Simulation summary

We ran r²SCAN on the strontium iridium oxide Sr5Ir6O18 (Im-3, #204) and found that its per-atom electron population of the occupied Ir(5d) states is 6.6, its normalized first moment of the occupied Ir 5d projected density of states about EF is -3.67 eV, its per-atom electron population of the occupied O(2p) states is 5.0 and its normalized first moment of the occupied O 2p projected density of states about EF is -4.38 eV.